Simulation summary

According to r²SCAN, BaHfV2O8 (P-3m1) has a r2SCAN gap without the coupling of 3.54 eV.

According to r²SCAN, AsCl2Na5S4 (Amm2) has a r2SCAN gap without the coupling of 2.39 eV.